DFT results

According to HSE06-D3//r2SCAN+rVV10, atomic H adsorbed on α-cristobalite SiO2(101) with 4.9 OCH3 per nm² (surface coverage 0.61 /nm²) (remark: not checked against measurements; at best metastable, as a reacted form is lower in r2SCAN+rVV10) has an adsorption energy (negative if bound) of -0.02 eV and an adsorption energy using one-half the total energy of free H₂ as the zero of 2.24 eV.

According to RPA+rSE@PBEsol//r2SCAN+rVV10, acetic acid adsorbed on hydroxylated monoclinic ZrO2(-111), with 4.5 bridging OH per nm² (molecularly adsorbed at 0.75 per nm²) (remark: not checked against measurements; at best metastable, as a reacted form is lower in r2SCAN+rVV10; a bond of the surface opens) has an adsorption energy (negative if bound) of -1.37 eV.

At the rev-vdW-DF2//r2SCAN+rVV10 level, HNMe2 adsorbed on bare GaAs(110) (molecularly adsorbed at 0.74 per nm²) (remark: the same calculation in r2SCAN+rVV10 missed its lab check) shows an adsorption energy (negative if bound) of -1.29 eV.

At the HSE06-D3//r2SCAN+rVV10 level, EtSH adsorbed on a free monolayer of MoS2, with one top S in 16 missing (molecularly adsorbed at 0.72 per nm²) (remark: not checked against measurements) shows an adsorption energy (negative if bound) of -1.05 eV.

According to r2SCAN+rVV10 in VASP, TiCl₄ adsorbed on hydroxylated rutile SnO₂(110), with 4.7 terminal OH and 4.7 bridging OH per nm² (molecularly adsorbed at 0.78 per nm²) (remark: not checked against measurements; depends on the slab's thickness) has an adsorption energy (negative if bound) of -1.02 eV.

At the rev-vdW-DF2//r2SCAN+rVV10 level, B₂H₆ adsorbed on Si₀.₅Ge₀.₅(100) with OH on the Si and H on the Ge of each dimer, on alternate sides of the row (molecularly adsorbed at 0.82 per nm²) (remark: not checked against measurements; one random arrangement of the alloy) shows an adsorption energy (negative if bound) of -0.27 eV.

According to r2SCAN+rVV10//rev-vdW-DF2, CH₃ on the Al/Ni-terminated (110) facet of NiAl after preadsorption of 2.4 Cp rings per nm² (simulation cell of 1.64 nm² in the surface plane) (remark: the same calculation in rev-vdW-DF2 missed its lab check on clean surfaces; the search may have missed a lower arrangement of the layer) has an adsorption energy E_ads (negative = bound) of -1.52 eV.

At the rev-vdW-DF2 level, CH₂CCHC(CH₂)OH on the silicon-terminated PtSi(011) surface, Miller index referred to axes b < a < c (remark: this method missed its lab check) shows an adsorption energy E_ads (negative = bound) of -3.01 eV and a formation energy relative to CH₄(g), H₂O(g) and H₂(g) of 4.75 eV.